compound & space group & system & functional & remark & result \\
\hline
Al$_{13}$Co$_{4}$ & Pnnm & - & DFT (PBEsol) & - & density of electronic states g(E) within roughly 0.4 eV on either side of the Fermi level 0.316 states/eV per atom; VRH shear modulus G 70.04 GPa; Young's modulus (Voigt–Reuss–Hill average) 177.6 GPa; VRH Poisson's ratio 0.268 \\
ZrCrTa2C4 & C2/m & - & DFT (PBEsol) & doubtful: it relaxed to a cell whose proportions differ from the given one's by over 8% & density of electronic states g(E) within roughly 0.4 eV on either side of the Fermi level 0.355 states/eV per atom; near-E$_{F}$ spin polarization 13.05 %; largest atomic spin magnetic moment 1.848 Bohr magnetons \\
Co3Si & P63/mmc & Li substituting for Si, 25% Li & rMS-RPBEl & - & density of electronic states g(E) within roughly 0.4 eV on either side of the Fermi level 0.826 states/eV per atom; near-E$_{F}$ spin polarization -57.79 %; net spin magnetisation per cell 16.09 Bohr magnetons; largest atomic spin magnetic moment 1.675 Bohr magnetons \\
Pt$_{3}$SSe$_{3}$Te$_{2}$ & Cm & Bi atom occupying a Te lattice site (site 2 of 2), on 1 of 12 sublattice sites & r2SCAN+D3(BJ) & - & density of electronic states g(E) within roughly 0.4 eV on either side of the Fermi level 0.209 states/eV per atom \\
AgIn4 & I4/mmm & neutral Ag vacancy, 25-atom cell & r2SCAN meta-GGA & doubtful & density of electronic states g(E) within roughly 0.4 eV on either side of the Fermi level 0.386 states/eV per atom \\
Mo7RuN8 & P3m1 & C substituting for N (site 4 of 4), 1 in 16 & r2SCAN+D3(BJ)-ATM & - & density of electronic states g(E) within roughly 0.4 eV on either side of the Fermi level 0.377 states/eV per atom \\
Pt$_{2}$Ti$_{4}$Si$_{3}$Ge & Amm2 & - & DFT (PBEsol) & - & density of electronic states g(E) within roughly 0.4 eV on either side of the Fermi level 0.622 states/eV per atom; VRH shear modulus G 99.42 GPa; Young's modulus (Voigt–Reuss–Hill average) 251.3 GPa; highest Γ-point phonon frequency of the simulation cell 468.9 1/cm; ΔE$_{mix}$ vs. P4/mbm Ti$_{2}$PtSi$_{2}$ and P4/mbm Ti$_{2}$PtGe$_{2}$ 1.284 meV atom⁻¹; VRH Poisson's ratio 0.264 \\
AlZnMg & P31m & neutral Zn-site vacancy (next to 6 Al and 3 Mg), 27-atom simulation cell & DFT (PBEsol) & - & density of electronic states g(E) within roughly 0.4 eV on either side of the Fermi level 0.367 states/eV per atom \\
PdPt$_{4}$Ru & P4/mmm & - & optB88-vdW & - & density of electronic states g(E) within roughly 0.4 eV on either side of the Fermi level 1.298 states/eV per atom \\
VTi$_{2}$C & P6$_{3}$/mmc & - & r2SCAN meta-GGA & doubtful: the cell's symmetry or starting geometry may have kept it from a lower structure & density of electronic states g(E) within roughly 0.4 eV on either side of the Fermi level 0.950 states/eV per atom \\
BiIn$_{2}$Ni$_{2}$ & P3m1 & neutral native Ni interstitial, 30-atom simulation cell & r2SCAN meta-GGA & - & density of electronic states g(E) within roughly 0.4 eV on either side of the Fermi level 0.465 states/eV per atom \\
Ge$_{3}$Bi$_{2}$S$_{6}$ & R3m & neutral S-site vacancy (site 1 of 6), 33-atom simulation cell & rVV10 & - & density of electronic states g(E) within roughly 0.4 eV on either side of the Fermi level 0.258 states/eV per atom \\
GaNi$_{14}$Ta & P4/mmm & Pd atom occupying a Ni lattice site (site 1 of 5), on 1 of 28 sublattice sites & r2SCAN meta-GGA & - & density of electronic states g(E) within roughly 0.4 eV on either side of the Fermi level 0.991 states/eV per atom; near-E$_{F}$ spin polarization -61.50 %; net spin magnetisation per cell 12.36 Bohr magnetons; largest atomic spin magnetic moment 0.951 Bohr magnetons \\
CoRh$_{2}$Hf & P4/mmm & - & r2SCAN+rVV10 & - & density of electronic states g(E) within roughly 0.4 eV on either side of the Fermi level 0.619 states/eV per atom; near-E$_{F}$ spin polarization -40.76 %; largest atomic spin magnetic moment 2.094 Bohr magnetons \\
4Hb-TaS2 & P63/mmc & Au substituting for Ta (site 1 of 2), 1 in 12 & vdW-DF-C09 & - & density of electronic states g(E) within roughly 0.4 eV on either side of the Fermi level 0.529 states/eV per atom \\
WTa$_{3}$B$_{4}$ & Cm & - & DFT (PBEsol) & - & density of electronic states g(E) within roughly 0.4 eV on either side of the Fermi level 0.286 states/eV per atom; ΔE$_{mix}$ vs. Cmcm WB and Cmcm TaB -11.48 meV atom⁻¹ \\
Ni$_{8}$Co$_{2}$MnFe & P-31m & - & HSE12s & - & density of electronic states g(E) within roughly 0.4 eV on either side of the Fermi level 0.337 states/eV per atom; near-E$_{F}$ spin polarization -30.07 %; largest atomic spin magnetic moment 4.292 Bohr magnetons \\
In$_{2}$NiIrMg$_{4}$ & P-6m2 & Cd atom occupying a Mg lattice site (next to 3 In, 3 Ir, 4 Mg and 1 Ni), on 1 of 16 sublattice sites & DFT-LDA & - & density of electronic states g(E) within roughly 0.4 eV on either side of the Fermi level 0.460 states/eV per atom \\
Ga$_{3}$AlNi$_{4}$Ca$_{2}$ & C222 & - & DFT (PBEsol) & - & density of electronic states g(E) within roughly 0.4 eV on either side of the Fermi level 0.584 states/eV per atom; ΔE$_{mix}$ vs. I4/mmm CaNi$_{2}$Ga$_{2}$ and I4/mmm CaNi$_{2}$Al$_{2}$ 0.429 meV atom⁻¹ \\
Al$_{3}$Ru$_{2}$ & I4/mmm & Pt atom occupying an Al lattice site (next to 6 Al and 8 Ru), 16.7% Pt doping & DFT-LDA & - & density of electronic states g(E) within roughly 0.4 eV on either side of the Fermi level 0.419 states/eV per atom \\
Y$_{5}$LaSb$_{3}$As$_{3}$ & Cm & - & DFT (PBEsol) & - & density of electronic states g(E) within roughly 0.4 eV on either side of the Fermi level 0.171 states/eV per atom; ΔE$_{mix}$ vs. C2/m LaY$_{5}$Sb$_{6}$ and C2/m LaY$_{5}$As$_{6}$ 26.99 meV atom⁻¹ \\
ordered Hf$_{0.75}$Zr$_{0.25}$Ru & Pmmm & neutral Hf-site vacancy (site 2 of 2), 32-atom simulation cell & HISS & - & density of electronic states g(E) within roughly 0.4 eV on either side of the Fermi level 0.201 states/eV per atom \\
Ti3Ni4 & R-3 & - & AM05 & - & density of electronic states g(E) within roughly 0.4 eV on either side of the Fermi level 0.918 states/eV per atom \\
Al$_{2}$CuPt$_{2}$Ti & P2/m & - & SOGGA & - & density of electronic states g(E) within roughly 0.4 eV on either side of the Fermi level 0.451 states/eV per atom \\
WMoRu5Co & Amm2 & Pd substituting for Co, 1 in 4 & DFT (PBEsol) & - & density of electronic states g(E) within roughly 0.4 eV on either side of the Fermi level 0.852 states/eV per atom \\
In$_{5}$PtZr & P4/mmm & Cu atom occupying a Pt lattice site, on 1 of 4 sublattice sites & r2SCAN meta-GGA & - & density of electronic states g(E) within roughly 0.4 eV on either side of the Fermi level 0.443 states/eV per atom \\
MoTa$_{7}$ & C2/m & - & HSE06 hybrid DFT & - & density of electronic states g(E) within roughly 0.4 eV on either side of the Fermi level 0.961 states/eV per atom \\
BiSn$_{2}$Au$_{6}$ & C2/c & - & HSE06 hybrid DFT & - & density of electronic states g(E) within roughly 0.4 eV on either side of the Fermi level 0.311 states/eV per atom \\
Heusler SnNi$_{2}$Nb & - & In atom occupying a Sn lattice site, on 1 of 8 sublattice sites & HSE06 hybrid DFT & - & density of electronic states g(E) within roughly 0.4 eV on either side of the Fermi level 0.344 states/eV per atom \\
cubic Laves phase Co$_{2}$Ta & - & Ru atom occupying a Co lattice site, on 1 of 16 sublattice sites & DFT (PBEsol) & - & density of electronic states g(E) within roughly 0.4 eV on either side of the Fermi level 1.390 states/eV per atom; near-E$_{F}$ spin polarization -10.46 %; net spin magnetisation per cell 4.965 Bohr magnetons; largest atomic spin magnetic moment 0.385 Bohr magnetons \\
AuFe$_{2}$Hf$_{5}$ & I4/mcm & - & optB86b-vdW & - & density of electronic states g(E) within roughly 0.4 eV on either side of the Fermi level 0.885 states/eV per atom \\
Zr$_{5}$N$_{5}$O$_{2}$ & C2/m & - & DFT-LDA & - & density of electronic states g(E) within roughly 0.4 eV on either side of the Fermi level 0.129 states/eV per atom \\